Calculated properties

crystal, symmetry, case, method, remark, result
V2TaMoP4, P-6m2, -3% biaxial strain in the (0001) plane, DFT-PBE, -, density of states within about 0.4 eV of the Fermi energy 0.383 states/eV per atom; average in-plane stress (tensile positive) -9.133 GPa
Sn4Si4C5Ge3, P3m1, at 1.5 GPa, r2SCAN+rVV10, -, density of states within about 0.4 eV of the Fermi energy 0.136 states/eV per atom
Hf2Ni3Si4, Cmce, -, DFT-PBEsol, -, density of states within about 0.4 eV of the Fermi energy 0.388 states/eV per atom
NbWAl10, P312, -, DFT-r2SCAN, doubtful, density of states within about 0.4 eV of the Fermi energy 0.265 states/eV per atom
HfZrCr4N6, P3m1, -, DFT-PBEsol, -, density of states within about 0.4 eV of the Fermi energy 0.474 states/eV per atom; spin polarization near the Fermi level 22.32 %; maximum local spin moment 2.110 Bohr magnetons
PbSi5Ge6, P3m1, +3% uniaxial strain along [0001], SCAN, -, density of states within about 0.4 eV of the Fermi energy 0.131 states/eV per atom
IrV2NbO8, Cmmm, -, DFT-PBEsol, -, density of states within about 0.4 eV of the Fermi energy 0.343 states/eV per atom; spin polarization near the Fermi level 35.25 %; maximum local spin moment 0.576 Bohr magnetons
PbSi2Ge3, F222, -, DFT (LDA), -, density of states within about 0.4 eV of the Fermi energy 0.142 states/eV per atom
Th5Sn3, P63/mcm, -, r2SCAN+D3(BJ)+SOC, doubtful, density of states within about 0.4 eV of the Fermi energy 0.766 states/eV per atom
In2B4As3P3, Amm2, -, PBE+D3(BJ), -, density of states within about 0.4 eV of the Fermi energy 0.326 states/eV per atom
CuO (copper monoxide), P63/mmc, at 1 GPa, PBE+D3(BJ), doubtful, density of states within about 0.4 eV of the Fermi energy 0.941 states/eV per atom
MnFe2Pt2Ni7, Pmmm, -, DFT-PBE, -, density of states within about 0.4 eV of the Fermi energy 0.874 states/eV per atom; spin polarization near the Fermi level -36.62 %; maximum local spin moment 3.517 Bohr magnetons
NaY2Zn8In, Pmm2, -, DFT (LDA), -, density of states within about 0.4 eV of the Fermi energy 0.480 states/eV per atom
HfTa2C3, Cmmm, -, DFT (LDA), -, density of states within about 0.4 eV of the Fermi energy 0.282 states/eV per atom
As2AlB3N6, P3m1, at 8 GPa, DFT-PBE, -, density of states within about 0.4 eV of the Fermi energy 0.177 states/eV per atom
WMoN2, P-6m2, "+2.4% biaxial strain in the (0001) plane, other dimensions held", DFT-PBEsol, -, density of states within about 0.4 eV of the Fermi energy 0.469 states/eV per atom; strain-induced change in total energy 28.26 meV atom⁻¹; average in-plane stress (tensile positive) 19.07 GPa
C14 HfAl2, P63/mmc, -0.8% biaxial strain in the (0001) plane, DFT-PBEsol, -, density of states within about 0.4 eV of the Fermi energy 0.342 states/eV per atom; strain-induced change in total energy 2.042 meV atom⁻¹; average in-plane stress (tensile positive) -2.398 GPa
Li3Ti8O16, P-4m2, +3% uniaxial strain along [001], DFT-PBEsol, -, density of states within about 0.4 eV of the Fermi energy 0.288 states/eV per atom; strain-induced change in total energy 3.901 meV atom⁻¹; axial stress under uniaxial loading (tensile positive) 4.022 GPa
VSn3S7Se, P3m1, -, DFT (LDA), -, density of states within about 0.4 eV of the Fermi energy 0.308 states/eV per atom; spin polarization near the Fermi level 64.72 %; maximum local spin moment 1.089 Bohr magnetons
Ti3AlB2, P63/mmc, -, optB88-vdW, -, density of states within about 0.4 eV of the Fermi energy 0.691 states/eV per atom
MnFe3Ge8, C222, -1% uniaxial strain along [010], DFT (LDA), -, density of states within about 0.4 eV of the Fermi energy 0.601 states/eV per atom; spin polarization near the Fermi level -21.63 %; maximum local spin moment 1.125 Bohr magnetons; strain-induced change in total energy 1.114 meV atom⁻¹; axial stress under uniaxial loading (tensile positive) -2.605 GPa
Hf3Ti4N7, R-3m, at 8 GPa, DFT-PBE, -, density of states within about 0.4 eV of the Fermi energy 0.369 states/eV per atom
TiCo6Pb3Si3, P3m1, -, DFT-r2SCAN, -, density of states within about 0.4 eV of the Fermi energy 0.803 states/eV per atom
NbMoV2O8, Pmmm, -, DFT-PBE, -, density of states within about 0.4 eV of the Fermi energy 0.510 states/eV per atom; spin polarization near the Fermi level 61.85 %; maximum local spin moment 1.531 Bohr magnetons
Y5Pb3, P63/mcm, +2% biaxial strain in the (10-10) plane, DFT-PBEsol, -, density of states within about 0.4 eV of the Fermi energy 0.686 states/eV per atom; strain-induced change in total energy 8.355 meV atom⁻¹; average in-plane stress (tensile positive) 2.415 GPa
HfZr2TiN4, Pmm2, Pmm2 order with 46% unlike pairs, PW91, -, density of states within about 0.4 eV of the Fermi energy 0.299 states/eV per atom
HfTiSi2, Pmc21, -, revTPSS, -, density of states within about 0.4 eV of the Fermi energy 0.340 states/eV per atom
W3VS5Se3, P3m1, "+3% biaxial strain in the (0001) plane, other dimensions held", rev-vdW-DF2, -, density of states within about 0.4 eV of the Fermi energy 0.185 states/eV per atom; spin polarization near the Fermi level -22.59 %; maximum local spin moment 0.757 Bohr magnetons; strain-induced change in total energy 24.91 meV atom⁻¹; average in-plane stress (tensile positive) 6.798 GPa
PtNi3Si4, Pm, -0.8% biaxial strain in the (001) plane, DFT-PBE, -, density of states within about 0.4 eV of the Fermi energy 0.282 states/eV per atom
Al3NPAs, Cm, -, DFT-PBEsol, -, density of states within about 0.4 eV of the Fermi energy 0.102 states/eV per atom
Re3MoTe8, P-6m2, -, DFT (LDA), -, density of states within about 0.4 eV of the Fermi energy 0.688 states/eV per atom
Hf3Al3C5, P63/mmc, +1% biaxial strain in the (0001) plane, DFT-r2SCAN, -, density of states within about 0.4 eV of the Fermi energy 0.078 states/eV per atom; strain-induced change in total energy 3.867 meV atom⁻¹; average in-plane stress (tensile positive) 5.112 GPa